tetragonal RhPt2Cu4Ni (I4/mmm), -0.5% biaxial strain in the (001) plane / DFT (r2SCAN) / lattice strain perpendicular to the (001) planes 0.787 %
tetragonal LaReIn5 (P4/mmm) / SCAN+rVV10 / volume 24.1 Å3/atom
rhombohedral CoGaB2O6 (R-3), spins ferromagnetic / DFT (PBEsol) / calculated band gap 0.00 eV
monoclinic HfTiFe3Sb2 (Cm), R3m order / DFT (PBEsol) / volume 15.2 Å3/atom
monoclinic Y4SiO8 (C2/m), at 6 GPa / DFT (PBEsol) / calculated minimum direct band gap 3.722 eV
orthorhombic SrCu2O3 (Pmmn) / PET-MAD-S 1.6 (machine-learned potential) / volume 13.2 Å3/atom
monoclinic MgTiS3 (C2/c), on the lattice of MgSiS3 / r2SCAN0 / calculated band gap 3.16 eV
monoclinic C2CuN2Se2 (P21/c), on the lattice of C2HgN2Se2 / HSE06+D3(BJ) / calculated band gap 0.00 eV